Calculated properties

| Compound | Symmetry | System | Method | Remark | Result |
|---|---|---|---|---|---|
| GeScGaTe4 | R3m | - | rev-vdW-DF2 | - | electronic DOS in a window of about ±0.2 eV centered on the Fermi energy 0.424 states/eV per atom |
| SnCuBi2 | C2/m | P = 0.5 GPa | PBEsol | - | electronic DOS in a window of about ±0.2 eV centered on the Fermi energy 0.514 states/eV per atom; average Fermi velocity 9.792 10⁵ m/s |
| WC-type molybdenum phosphide | - | P = 2.5 GPa | LDA | - | electronic DOS in a window of about ±0.2 eV centered on the Fermi energy 0.371 states/eV per atom; average Fermi velocity 6.472 10⁵ m/s |
| TiPS3 | R-3 | under biaxial strain of -2% in the (0001) plane | LDA | - | electronic DOS in a window of about ±0.2 eV centered on the Fermi energy 0.573 states/eV per atom; max. atomic spin moment ms 0.000 μ_B |
| CsCl-type ruthenium aluminide | - | under biaxial strain of +2.4% in the (001) plane | r²SCAN | - | electronic DOS in a window of about ±0.2 eV centered on the Fermi energy 0.765 states/eV per atom; average Fermi velocity 5.680 10⁵ m/s; energy difference ΔE with respect to the unstrained lattice 15.97 meV/atom; mean biaxial stress (tension positive) 8.099 GPa |
| CoRuSi4 | R-3m | - | r²SCAN | - | electronic DOS in a window of about ±0.2 eV centered on the Fermi energy 0.337 states/eV per atom |
| Pt3SSe5 | P3m1 | +1% biaxial strain in the (0001) plane | LDA | - | electronic DOS in a window of about ±0.2 eV centered on the Fermi energy 0.233 states/eV per atom; energy difference ΔE with respect to the unstrained lattice 1.938 meV/atom; mean biaxial stress (tension positive) 1.684 GPa |
| TiWTa | P3m1 | - | r²SCAN | - | electronic DOS in a window of about ±0.2 eV centered on the Fermi energy 1.136 states/eV per atom; average Fermi velocity 3.134 10⁵ m/s |
| AgLi2Sb | Fm-3m | - | RPBE | - | electronic DOS in a window of about ±0.2 eV centered on the Fermi energy 0.291 states/eV per atom; average Fermi velocity 5.893 10⁵ m/s |
| AlCrMo | I4mm | - | optB88-vdW | - | electronic DOS in a window of about ±0.2 eV centered on the Fermi energy 0.882 states/eV per atom; average Fermi velocity 2.822 10⁵ m/s |
| Si5C3 | Pm | P = 6 GPa | LAK | - | electronic DOS in a window of about ±0.2 eV centered on the Fermi energy 0.214 states/eV per atom |
| Cu4RuCo | R-3m | constrained to the CoNiCu4 lattice | PBEsol | - | electronic DOS in a window of about ±0.2 eV centered on the Fermi energy 1.263 states/eV per atom; spin polarization ratio near the Fermi energy -74.95 %; max. atomic spin moment ms 1.383 μ_B |
| NiPtGeSi | Pmn2_1 | under biaxial strain of +1.6% in the (100) plane | PW91 | - | electronic DOS in a window of about ±0.2 eV centered on the Fermi energy 0.321 states/eV per atom |
| HfTi2NbN4 | P4mm | -0.75% biaxial strain in the (100) plane | PBEsol | - | electronic DOS in a window of about ±0.2 eV centered on the Fermi energy 0.392 states/eV per atom; energy difference ΔE with respect to the unstrained lattice 2.229 meV/atom; mean biaxial stress (tension positive) -4.349 GPa |
| Au4SbAs | P4mm | on the lattice of Cu4SbAs | optB88-vdW | - | electronic DOS in a window of about ±0.2 eV centered on the Fermi energy 0.318 states/eV per atom |
| CoFe3 | Cmmm | - | WC | - | electronic DOS in a window of about ±0.2 eV centered on the Fermi energy 0.948 states/eV per atom; average Fermi velocity 3.145 10⁵ m/s; spin polarization ratio near the Fermi energy -1.18 %; max. atomic spin moment ms 2.394 μ_B |
| In6ZrBa | P4/mmm | +2% [001] uniaxial strain | PBEsol | - | electronic DOS in a window of about ±0.2 eV centered on the Fermi energy 0.466 states/eV per atom; energy difference ΔE with respect to the unstrained lattice 1.601 meV/atom; uniaxial tensile stress (negative in compression) 1.339 GPa |
| TaGe | F-43m | - | r²SCAN | - | electronic DOS in a window of about ±0.2 eV centered on the Fermi energy 0.685 states/eV per atom; average Fermi velocity 4.367 10⁵ m/s |
| 9R lithium metal | - | +2% [0001] uniaxial strain | BLYP | - | electronic DOS in a window of about ±0.2 eV centered on the Fermi energy 0.488 states/eV per atom; average Fermi velocity 7.755 10⁵ m/s; energy difference ΔE with respect to the unstrained lattice 0.620 meV/atom; uniaxial tensile stress (negative in compression) 0.584 GPa |
| PtVTe4 | P2/m | under biaxial strain of +3% in the (100) plane | LDA (VWN) | - | electronic DOS in a window of about ±0.2 eV centered on the Fermi energy 0.748 states/eV per atom; spin polarization ratio near the Fermi energy 53.81 %; max. atomic spin moment ms 1.570 μ_B |
| Co2YSi2 | I4/mmm | constrained to the LaCo2Si2 lattice | PBEsol | - | electronic DOS in a window of about ±0.2 eV centered on the Fermi energy 0.631 states/eV per atom; free-carrier plasma energy averaged over all directions 3.818 eV; basal-plane Drude plasma energy ħω_p 3.295 eV; ωp ∥ c 4.692 eV; direction-averaged ρλ 14.25 10⁻¹⁶ Ω m²; in-plane ρλ product 16.96 10⁻¹⁶ Ω m² |
| MoCrC2Se2 | P2/m | - | PBEsol | - | electronic DOS in a window of about ±0.2 eV centered on the Fermi energy 0.487 states/eV per atom |
| NbMoTe4 | - | sheet | MS2 | - | electronic DOS in a window of about ±0.2 eV centered on the Fermi energy 0.665 states/eV per atom |
| TaO2 (tantalum dioxide) | I4_1/amd | constrained to the TiO2 lattice | revTPSS | - | electronic DOS in a window of about ±0.2 eV centered on the Fermi energy 0.208 states/eV per atom |
| MoHfN2 | P-6m2 | - | PBE | - | electronic DOS in a window of about ±0.2 eV centered on the Fermi energy 0.428 states/eV per atom; average Fermi velocity 4.475 10⁵ m/s |
| MoRu | P4/mmm | - | PBEsol | - | electronic DOS in a window of about ±0.2 eV centered on the Fermi energy 1.056 states/eV per atom; average Fermi velocity 6.026 10⁵ m/s |
| Zr4PtZn | C2/m | +2% uniaxial strain along [100] | PBEsol | - | electronic DOS in a window of about ±0.2 eV centered on the Fermi energy 0.701 states/eV per atom; energy difference ΔE with respect to the unstrained lattice 1.475 meV/atom; uniaxial tensile stress (negative in compression) 1.240 GPa |
| TiPt | Pm-3m | constrained to the NiTi lattice | rSCAN | - | electronic DOS in a window of about ±0.2 eV centered on the Fermi energy 1.148 states/eV per atom; average Fermi velocity 4.785 10⁵ m/s |
| Li4CuAsF3 | P6/mmm | +2.4% shear strain between [0001] and [11-20] | PBEsol | - | electronic DOS in a window of about ±0.2 eV centered on the Fermi energy 0.447 states/eV per atom; energy difference ΔE with respect to the unstrained lattice 0.057 meV/atom; shear stress σs 0.064 GPa |
| Nb4Ta2C3 | P-3m1 | +1.5% [1-100] uniaxial strain, lateral dimensions fixed | PBEsol | doubtful | electronic DOS in a window of about ±0.2 eV centered on the Fermi energy 0.353 states/eV per atom |
| BiPd | R-3m | - | r²SCAN | - | electronic DOS in a window of about ±0.2 eV centered on the Fermi energy 0.436 states/eV per atom; average Fermi velocity 9.471 10⁵ m/s |
| SbTaS4 | Cm | - | r²SCAN+rVV10 | - | electronic DOS in a window of about ±0.2 eV centered on the Fermi energy 0.180 states/eV per atom |